Computed values

r²SCAN+rVV10 predicts that C₁₁H₁₁NO₅ in P1̄ has a m_e* at 18° from [11̄0] of 5.7 mₑ and a [110]-direction electron mass of 12 mₑ.
DFT (r2SCAN) predicts that Be₂KH₅ in C2 has an a-axis electron effective mass of 0.42 mₑ, an effective mass of electrons along the crystallographic b axis of 0.73 mₑ and an effective mass of electrons along the ab-plane normal of 3.1 mₑ.
DFT (r2SCAN) predicts that ScBiO₃ in R3m has a conduction-band effective mass parallel to the ab plane of 0.49 mₑ and an electron effective mass along c of 0.59 mₑ.
r²SCAN+rVV10 gives Bi₂Mg₂Eu in P3̄m1 a conduction-band effective mass parallel to the ab plane of 0.21 mₑ and an electron effective mass along c of 11 mₑ.
DFT (r2SCAN) predicts that V₂Sr₃H₂O₅ in Immm has an effective mass of electrons along the crystallographic b axis of 1.1 mₑ, an electron effective mass along c of 1.3 mₑ and an a-axis electron effective mass of 7.4 mₑ.
DFT (r2SCAN) predicts that Zr₂₄Y₂O₅₁ in Pmm2 has an effective mass of electrons along the crystallographic b axis of 0.61 mₑ and an a-axis electron effective mass of 0.69 mₑ.
DFT (r2SCAN) gives α-Ga₂MnS₄ a m_e* (29° from c*) of 0.34 mₑ, a m_e* at 7° from [101̄] of 0.43 mₑ and an effective mass of electrons along the crystallographic b axis of 0.70 mₑ.
DFT (r2SCAN) gives Ba3NpHf2O9 in P-3m1 an electron effective mass along c of 14 mₑ.
DFT (r2SCAN) gives MnZn₄S₅ in P3m1 a conduction-band effective mass parallel to the ab plane of 2.2 mₑ and an electron effective mass along c of 22 mₑ.
DFT (r2SCAN) gives AgYBaF₆ in P3̄1c a conduction-band effective mass parallel to the ab plane of 0.63 mₑ and an electron effective mass along c of 0.68 mₑ.
r²SCAN+rVV10 gives C₂₀H₁₂FeN₈Pd in P1̄ an effective mass of electrons at an angle of 6° to the crystallographic b axis of 14 mₑ and a m_e* (19° from [001]) of 46 mₑ.
r²SCAN+rVV10 predicts that RbTlGeOSeS in C2/m has an electron effective mass at 18° from the a axis of 0.51 mₑ, a m_e* (18° from c*) of 0.93 mₑ and an effective mass of electrons along the crystallographic b axis of 3.0 mₑ.
DFT (r2SCAN) predicts that Hf₂N₂Te in Immm has an effective mass of electrons along the crystallographic b axis of 0.30 mₑ and an a-axis electron effective mass of 0.32 mₑ.
r²SCAN+rVV10 gives LiCsO in Cmce an electron effective mass along c of 0.60 mₑ, an effective mass of electrons along the crystallographic b axis of 0.61 mₑ and an a-axis electron effective mass of 2.9 mₑ.
r²SCAN+rVV10 predicts that V₂CaO₂F₈ in C2/m has an effective mass of electrons along the crystallographic b axis of 10 mₑ and an a-axis electron effective mass of 11 mₑ.
DFT (r2SCAN) predicts that Zn₂AgCaF₈ in I4̄m2 has a conduction-band effective mass parallel to the ab plane of 8.2 mₑ and an electron effective mass along c of 25 mₑ.